Calculated properties

Formula; Symmetry; System; Method; Remark; Result
Cr2NbMoN4; P3m1; -; r2SCAN+rVV10; doubtful: a missing or small moment may come from starting with too little spin, or none; density of states within about 0.4 eV of the Fermi level 0.504 states/eV per atom
Ag8Sb; I4/mmm, #139; (100) face, d_slab = 8.7 Å; HSE; doubtful; work function 4.23 eV
TaSrBa2O6; C2/m, #12; (010) face, d_slab = 9.1 Å; r²SCAN; -; density of states within about 0.2 eV of the Fermi level 1.007 states/eV per atom
Zn2CdMg2Se5; R3m, #160; -; SevenNet-0 (machine-learned potential); -; bulk modulus 48 GPa
HgCd3S3Se; Cm, #8; (010) face, d_slab = 8.4 Å; HSEsol; -; ionization potential 6.50 eV
Ag2TeS2Se; Cmc21, #36; (010) face, d_slab = 12.6 Å; LDA; -; calculated band gap 1.29 eV
MoNb2TaC2; P3m1, #156; substitutional Mn on the Ta site (Mn_Ta), 1-in-4 replacement; GGA-PBEsol; -; substitution energy 1.44 eV
AuUCsSe3; Cmcm, #63; (110) face, d_slab = 8.0 Å; GGA-PBEsol; -; magnetic moment 0.33 μB/atom